Calculated properties

PET-MAD-S 1.6 (machine-learned potential) run on Si (C2/m), (010) surface, 7.7 Å film, hydrogen-capped finished: surface energy referenced to the bulk and molecular H2 = 0.207 J/m2
HSE12s run on CuIn (P6_3/mmc) (remark: doubtful) finished: D(E) averaged from about 0.4 eV below to about 0.4 eV above E_F = 0.341 states/eV per atom
r2SCAN run on Rb2NaIrCl6 (P-3m1) finished: conduction-band effective mass = 1.32 m₀
HSE06 run on Ba2Pt6GaGe (R-3m), V_Ba⁰, 30-atom supercell finished: D(E) averaged from about 0.4 eV below to about 0.4 eV above E_F = 0.281 states/eV per atom
r²SCAN+rVV10 run on orthorhombic TlO4Cl (Pnma), (010)-oriented surface, 8.6 Å thin film finished: E_surf = 0.25 J/m2
HSE06 run on HfTiMo2N2 (Pm), neutral Hf interstitial, 24-atom cell (remark: doubtful: the average over energy may be far from the value at the Fermi level itself, and can even change the other way) finished: D(E) averaged from about 0.4 eV below to about 0.4 eV above E_F = 0.326 states/eV per atom
PBEsol run on Ti4ZnAl11 (P4mm), Ga_Al (site 6 of 7), 9.09% Ga-doped finished: D(E) averaged from about 0.4 eV below to about 0.4 eV above E_F = 0.357 states/eV per atom
HISS run on BaAgCrTe3 (P2_1/m), (010)-oriented surface, 8.5 Å thin film finished: total magnetic moment per atom = 0.50 μ_B/atom